Computed values

formula  space group  method  remark  formation energy [eV/atom]
Al8 As3 P1 Sb4  R-3m  PET-MAD-S 1.6 (machine-learned potential)  -  -0.12
C4 Hf5 N1  C2/m  GAM  doubtful: it includes the strain energy of another functional's geometry  -0.52